DFT results

Within ωB97M-V//ωB97X-D3(BJ), the reaction ZrHCl2(g) + e⁻ → ZrCl2⁺(g) + H(g) + 2e⁻ (remark: not checked against measurements) is found to have a thermochemical threshold energy at 0 K of 10.32 eV.

dissociative electron attachment to gas-phase Ir(CO)(NH3) producing Ir(CO)⁻ and NH3 was studied in B2GP-PLYP-D3(BJ)//ωB97X-D3(BJ) (remark: not checked against measurements; includes a large, rough spin-orbit shift), where its thermochemical threshold energy at 0 K equals 0.35 eV.

Within B2GP-PLYP-D3(BJ)//ωB97X-D3(BJ), the gas-phase dissociative electron attachment e⁻ + MoCl5(NHtBu) → MoCl5 + NHtBu⁻ (remark: not checked against measurements; the neutral has a lower form) is found to have a thermochemical threshold energy at 0 K of 1.19 eV.

Within CCSD(T)//ωB97X-D3(BJ), the gas-phase dissociative ionization e⁻ + VO(OH)2 → VO(OH) + OH⁺ + 2 e⁻ (remark: not checked against measurements; some of this molecule's thresholds have a large triples correction) is found to have a thermochemical threshold energy at 0 K of 17.92 eV.